At the an optimally tuned hybrid (PBE-based) level, Y$_2$TiSnO$_7$ in Imma, no. 74 shows a tuned share of exact exchange at short range of 22.5 % and a spread of the Wannier function that it's tuned on of 1.18 Å². According to an optimally tuned hybrid (PBE-based), orthorhombic perovskite lanthanum gallate has a tuned share of exact exchange at short range of 24.5 % and a spread of the Wannier function that it's tuned on of 1.46 Å². At the an optimally tuned hybrid (PBE-based) level, Ca4CdO5 in I4/m shows a tuned share of exact exchange at short range of 26.2 % and a spread of the Wannier function that it's tuned on of 1.16 Å². At the an optimally tuned hybrid (PBE-based) level, TlTaF$_6$ in R$\bar{3}$, no. 148 shows a tuned share of exact exchange at short range of 59.1 % and a spread of the Wannier function that it's tuned on of 5.57 Å². According to an optimally tuned hybrid (PBE-based), Li4TeCl2 in Fddd has a tuned share of exact exchange at short range of 47.2 % and a spread of the Wannier function that it's tuned on of 5.21 Å². According to an optimally tuned hybrid (PBE-based), La$_3$SbSe$_3$ in Cc, no. 9 has a tuned share of exact exchange at short range of 21.0 % and a spread of the Wannier function that it's tuned on of 5.38 Å². According to an optimally tuned hybrid (PBE-based), NaInSi$_2$O$_6$ pyroxene has a tuned share of exact exchange at short range of 33.9 % and a spread of the Wannier function that it's tuned on of 0.92 Å². At the an optimally tuned hybrid (PBE-based) level, MgZn$_2$(CO$_3$)$_3$ in C2/c, no. 15 shows a tuned share of exact exchange at short range of 35.9 % and a spread of the Wannier function that it's tuned on of 0.89 Å². At the an optimally tuned hybrid (PBE-based) level, CsGaS$_2$-mC16 shows a tuned share of exact exchange at short range of 31.5 % and a spread of the Wannier function that it's tuned on of 2.33 Å². At the an optimally tuned hybrid (PBE-based) level, LaAgTe$_2$ in P3m1, no. 156 shows a tuned share of exact exchange at short range of 34.5 % and a spread of the Wannier function that it's tuned on of 3.50 Å². At the an optimally tuned hybrid (PBE-based) level, Cs2Sn2O3 in I213 shows a tuned share of exact exchange at short range of 43.0 % and a spread of the Wannier function that it's tuned on of 1.95 Å². According to an optimally tuned hybrid (PBE-based), YSb$_2$O$_4$Cl in P4/mmm, no. 123 has a tuned share of exact exchange at short range of 22.7 % and a spread of the Wannier function that it's tuned on of 1.06 Å². According to an optimally tuned hybrid (PBE-based), TlBaOBr in C2/m has a tuned share of exact exchange at short range of 21.9 % and a spread of the Wannier function that it's tuned on of 3.88 Å². At the an optimally tuned hybrid (PBE-based) level, Ag2S in Cmcm shows a tuned share of exact exchange at short range of 21.9 % and a spread of the Wannier function that it's tuned on of 2.63 Å². At the an optimally tuned hybrid (PBE-based) level, ordered Mg$_{0.75}$Zn$_{0.25}$O in Cmmm, no. 65 shows a tuned share of exact exchange at short range of 32.4 % and a spread of the Wannier function that it's tuned on of 0.89 Å².